Within LAK ΔSCF on r2SCAN geometries, a Ru atom (bonded to 9 Ru at 2.56 to 2.73 Å and 1 Al at 2.60 Å; in the electrode's outer plane) in a stack of amorphous Al$_2$O$_3$ film between (0001)-oriented ruthenium electrodes (remark: atoms' shifts narrowly missed their lab check; one small model of the interface; the stack has a lower, rebuilt form) is found to have a difference of the Ru 3d binding energy from that of gaseous RuO4 (the solid's counted from the Fermi level, and the gas's from the vacuum level) of -15.72 eV and a core-level Ru 3d binding-energy shift (relative to the mean line inside the electrode) of -0.48 eV. Within r2SCAN, (10$\bar{1}$0) cleavage with Cu occupying interstitial sites on the fracture plane in GaN [P6$_3$mc, hexagonal] (wurtzite structure, 1.51 Cu per nm² or 1 per 4 primitive cells of the plane, neutral cell, cut between atomic planes 1.84 Å apart, with Ga and N outermost on both sides) (remark: not checked against measurements) is found to have a change in the rigid work of separation per Cu atom (from the pure crystal's) of -3.63 eV, a peak traction (in rigid separation) of 30.9 GPa and a relative change in the peak traction (from the pure crystal's) of -17.3 %. Within PBEsol ΔSCF on r2SCAN geometries, a S vacancy defect in cubic ZnS (charge 0, atom: S with 4 Zn at 2.26 to 2.36 Å, 3.8 Å from the defect) (remark: such values missed their lab check, which had only other elements) is found to have a core-level S 2p binding-energy shift (relative to the perfect crystal) of 0.18 eV. cubic rocksalt (B1) GaN with magnesium and germanium substituting 25% and 25% of the cations, respectively (stress-free, one quasi-random Ga24Mg12Ge12N48 cell) was studied in HSE06 on r2SCAN+rVV10 geometries (remark: not checked against measurements), where its highest filled level relative to the wurtzite phase's (aligned at the anions) equals -0.32 eV and its lowest empty level relative to the wurtzite phase's (aligned at the anions) equals -0.31 eV. Within rev-vdW-DF2, the saddle point for O migration into the Ru(10$\bar{1}$1) surface (the most weakly bound atom of an adsorbed layer of 10.6 O atoms/nm² (7 per cell), with the others left on the surface, between its most stable site up to 2.15 Å deep and that 2.15 to 4.3 Å deep) is found to have a largest displacement of a host atom (in the cell, from all its O atoms together) of 0.40 Å and a strain energy of the host lattice (in the cell, from all its O atoms together) of 2.77 eV. Pb-substituted perovskite BaTiO$_3$ (6 Pb on Ba sites per 8 formula units) (one quasi-random cell, stress-free, space group P4mm, pseudocubic axes a ≤ b ≤ c) was studied in PBEsol (remark: not checked against measurements; includes local shifts around the defects), where its mean polar displacement of Ti along a equals 0.000 Å, its mean polar displacement of Ti along b equals 0.000 Å and its mean polar displacement of Ti along c equals 0.290 Å. Within r2SCAN, an In atom (bonded to 6 O; 3.79 Å from the defect) at an O vacancy (charge +2; the missing O was bonded to 3 In; nearest metals In at 2.0 Å, In at 2.5 Å, In at 3.4 Å, In at 3.5 Å and In at 3.7 Å) in a-In-Zn-O (cation ratio In:Zn = 2:1) (remark: not checked against measurements; a learned potential made the glass; without the cell's charged background, about 0.2 eV higher per unit of positive charge; with the core hole its sign may differ) is found to have an initial-state In 1s binding-energy shift (relative to its element's mean in the defect-free film) of 0.16 eV and an initial-state In 1s binding-energy shift (relative to the same atom without the defect) of 0.01 eV. Within PBEsol, the band of the wag of CH2 bonded to C and Zn (mixed with the rock of CH3 bonded to C; one mode per cell) at the reacting site after the step Hf-O-H* + ZnEt2 → Hf-O-ZnEt* + C2H6 (earlier: HfCl4 binds at O-H and loses Cl as HCl, then H2O replaces the grafted group's Cl with OH, releasing HCl (three times)) on α-cristobalite SiO2(101) with 4.9 single silanols per nm² (1.6 nm² cell) (remark: not checked against measurements; another conformer than in r2SCAN+rVV10; the product may have lower forms) is found to have an infrared intensity (per cell, field normal to the surface) of 3.7 km/mol. Within HSE06//r2SCAN+rVV10, the removal of one surface atom as SiBr4(g) on initially bare β-Si3N4(10-10), after replacing 3.0 N per nm² by 3 Br each (1.32 nm² cell) (remark: not checked against measurements; a rebuilt layer, which a real surface needn't reach; an upper bound; this coverage is unstable against its neighbours, or a lower structure was missed) is found to have a removal energy (at the easiest site found, with any ligands taken from the surface) of 4.60 eV. Within HSE06, tetragonal (P42/nmc) ZrO2 with S on 1.56% of the anion sites (stress-free, Zr32O63S cell) (remark: the same calculation in r2SCAN+rVV10 missed its lab check; the tetragonal cell is distorted, and is tetragonal only on average; functionals disagree widely) is found to have a mean static permittivity (at fixed strain) of 28.6, a lowest principal static permittivity (at fixed strain) of 19.2, a middle principal static permittivity (at fixed strain) of 27.4 and a highest principal static permittivity (at fixed strain) of 39.3. Within rev-vdW-DF2, the band of the In-O stretch of OH bonded to Ga and In (mixed with the bend of OH bonded to Ga and In; one mode per cell) at the reacting site before the step O-H* + O-AlCl2* → (O)2AlCl* + HCl (earlier: AlCl3 monomer binds at O-H and loses Cl as HCl) on amorphous InGaZnO$_4$ slab bearing 6.9 OH per square nanometer of surface (1.2 nm² cell) (remark: not checked against measurements; one small patch, and a learned potential made the glass; other bonds also changed, which the equation doesn't show; less sure, as it couples to atoms that were held) is found to have an infrared intensity (per cell, field normal to the surface) of 0.7 km/mol. the aqueous oxidation of the Si-Sb bond of SiF3-SbH2 (a cluster model of antimony-doped silicon) by HO2⁻ (3 further explicit waters, etchant at 1 mol/L, multistep oxidation) was studied in ωB97M-V/SMD//B3LYP-D4 (remark: this method missed its lab check), where its Gibbs energy of the reactant complex relative to the separated reactants (25 °C) equals 18.9 kJ/mol, its Gibbs energy of the intermediate relative to the separated reactants (adduct, 25 °C) equals -50.9 kJ/mol, its Gibbs energy of the second transition state relative to the separated reactants (Sb-O forms, Si-Sb breaks, O-O breaks and H transfer, 25 °C) equals -26.0 kJ/mol and its Gibbs energy of the product complex relative to the separated reactants (25 °C) equals -486.3 kJ/mol.